Calculated properties

The reaction C-C + HBr → C-Br + H-C of one molecule with one C-C bond in hydrogenated amorphous carbon (a-C:H, 36 at.% H, C<sub>96</sub>H<sub>54</sub> cell) (representative site, C–C bond 1.57 Å, attacked C bound to 1 H and 3 C, leaving C bound to 4 C at 98°, 104° and 121° to the bond) was studied in r2SCAN on r2SCAN+rVV10 geometries (remark: not checked against measurements; the glass is a bond-switching model), where its initial-state energy (molecule next to the bond) referenced to the free gas and the bare glass equals 1.79 eV.
An N atom (in H7NSi3; bonded to 3 Si) of reacted trisilylamine (split into H8NSi3 (on Hf and O) and H (on Hf)) on clean monoclinic HfO<sub>2</sub>(001) surface (surface coverage 0.95 nm⁻²) was studied in r2SCAN on r2SCAN+rVV10 geometries (remark: the surface is metastable, as it has a lower form; other products may be lower), where its ground-state q<sub>Bader</sub>(N) equals -2.29 e, its Bader charge on N in the core-hole state, including the charge of the hole equals -1.73 e and its ΔN<sub>Bader</sub> of the adsorbate (core-hole state minus ground state, overestimates charge transfer) equals 0.22.
a CaTiO<sub>3</sub>-based perovskite alloy with 4 Na on the Ca sublattice and 4 Nb on the Ti sublattice per 8 formula units (single stress-free SQS cell, P1, axes a<sub>pc</sub> ≤ b<sub>pc</sub> ≤ c<sub>pc</sub>) was studied in r2SCAN+rVV10 (remark: not checked against measurements), where its lattice parameter a equals 3.836 Å, its unit-cell edge length b equals 3.850 Å, its c-axis length equals 3.856 Å and its volume per formula unit equals 56.93 Å^3.
the bimolecular gas-phase exchange RhH<sub>2</sub>F<sub>4</sub> + AlH<sub>3</sub> → RhH<sub>3</sub>F<sub>3</sub> + AlH<sub>2</sub>F was studied in ωB97X-D3(BJ) (remark: a species has a lower, rearranged form), where its distance between the newly bonded Rh and H atoms in the first product equals 1.56 Å, its first-product Mayer bond order for the newly created Rh–H bond equals 0.78 and its q<sub>Hirshfeld</sub>(Rh) in product 1 equals 0.69 e.
Within RPBE//rev-vdW-DF2, Ru(cymene)(chd) adsorbed on Ru(10-15) precovered with 5.9 CO per nm² (1.69 nm² cell, chd: 1,3-cyclohexadiene, cymene: p-cymene) (remark: the same calculation in rev-vdW-DF2 missed its lab check on clean surfaces; an adsorbate's ring lies on the surface, and has nearly left its metal) is found to have an energy of adsorption (negative = exothermic) of 1.31 eV and an adsorption energy difference from the bare surface (positive if weaker) of 3.36 eV.
Within r²SCAN, amorphous Ru<sub>70</sub>Ta<sub>30</sub> with one added La atom (starting positions at the largest voids, after relaxation, mean over sites) (remark: a learned potential made the glass) is found to have a net Bader charge on La at the saddle point of the lowest-barrier jump of 0.96 e, a La Bader volume in the transition state for the lowest-barrier migration hop of 18.1 Å^3, a magnetic moment of La at the saddle point of the lowest-barrier hop of 0 μB and a NN distance of La (saddle point, lowest-barrier hop) of 2.52 Å.
A pair made of the N self-interstitial and Sc replacing Ga (N<sub>i</sub>–Sc<sub>Ga</sub>) in wurtzite GaN (P6<sub>3</sub>mc) (charge +1, spin 1, about Cs symmetry, nucleus: Ga with 4 N at 1.92 to 1.96 Å, 4.51 Å from the atom with the most spin, mean of 2 alike) was studied in HSE06 (remark: the isotropic part lacks core polarization), where its ⁶⁹Ga principal hyperfine coupling constant (smallest in magnitude) equals 4.91 MHz, its ⁶⁹Ga principal hyperfine coupling constant (second largest in magnitude) equals 5.13 MHz and its largest-magnitude principal value of the ⁶⁹Ga hyperfine tensor equals 7.76 MHz.
A surface Ge atom (bonded to 3 Ge, and to Ta of the adsorbate; 0.2 Å below the adsorbate-free surface's top heavy atom) beside the adsorbed product of the step Ta(NMe2)5 → Ta(NMe2)4* + NMe2* on bare Ge(100) p(2×2) surface with tilted dimers (surface coverage 0.78 nm⁻²) was studied in r2SCAN+rVV10 (remark: the product may have lower forms), where its shortest Ge–Ge bond length equals 2.50 Å, its maximum bond distance r<sub>max</sub>(Ge–Ge) equals 2.62 Å and its bond length between surface Ge and adsorbate Ta equals 2.78 Å.
layered hexagonal phase of AlN containing beryllium at 25% and tin at 25% of the cation sites, constrained to stay flat (relaxed lattice parameters and positions (zero stress), one Al<sub>24</sub>Be<sub>12</sub>Sn<sub>12</sub>N<sub>48</sub> SQS, no configurational averaging) was studied in HSE06 on r2SCAN+rVV10 geometries (remark: not checked against measurements), where its highest occupied level relative to that of the wurtzite phase, aligned at the anions equals 1.39 eV and its E<sub>CBM</sub> − E<sub>CBM</sub>(wurtzite), aligned at the anions equals 0.11 eV.
the Σ33 (118)[1-10] symmetric tilt grain boundary in fcc Cu was studied in r²SCAN (remark: not checked against measurements; a lower structure may exist; may depend on the cell's size), where its separation work with plain, relaxed crystal surfaces as the final state equals 2.96 J m⁻².
An O atom (neighbours Ga at 1.92 Å (which has 4 O), Zn at 1.93 Å (4 O), Zn at 2.10 Å (4 O), Zn at 2.13 Å (4 O)) in amorphous gallium zinc oxide with an atomic Ga:Zn ratio of 1:5 (pristine, quenched model 5, 1 eV broadening, energies calibrated against the measured ZnO peak) was studied in LAK with a full core hole on r2SCAN geometries (remark: not checked against measurements; a learned potential made the glass), where its oxygen K-edge photoabsorption cross section at peak 1 of 3 equals 1.01 Mb, its oxygen K-edge photoabsorption cross section at peak 2 of 3 equals 0.97 Mb and its O K-edge XANES peak cross-section (peak 3 of 3) equals 0.50 Mb.
Within LAK on r2SCAN geometries, an O atom (bonded to 2 Ga and 1 Zn at 1.87 to 1.94 Å) in amorphous Ga-Zn oxide (Ga:Zn = 1:1) (defect-free, quenched sample 7) (remark: such values missed their lab check; a learned potential made the glass) is found to have an oxygen-17 quadrupolar coupling C_Q of -3.32 MHz.